Calculated properties

ωB97M-V/C-PCM//B3LYP-D4 with no outer waters predicts that the complexation of aqueous Sn(C2O4)(OH)2(H2O)2 by C2H2O4 to form Sn(C2O4)2(H2O)2 plus 2 H2O (ligand, in any protonation state: oxalate) (remark: not checked against measurements, and ωB97M-V/SMD's mean absolute error on binding constants is 9.3 log units) has a log10 of the equilibrium constant at 25 °C of -0.6.
r2SCAN+rVV10 predicts that the etch reaction SrF2(s) + CF3COOH(g) → SrF(CF3COO)(g) + HF(g) of bulk solid phase of SrF2 (space group Fm-3m) has an overall reaction energy per atom removed of 4.04 eV.